Calculated properties

formula	functional	shortest bond from adsorbate Ti to surface N [Å]	shortest bond from adsorbate Ti to surface Ti [Å]	shortest bond from adsorbate Cl to surface Ti [Å]	shortest bond from adsorbate N to surface Ti [Å]	longest Ti-Cl bond length within the adsorbate [Å]	Cl-H bond length within the adsorbate [Å]
Ti(HCl)(NH2)Cl adsorbed on N/Ti-terminated TiN(100)	rev-vdW-DF2	1.90	2.88	2.66	2.19	2.86	1.32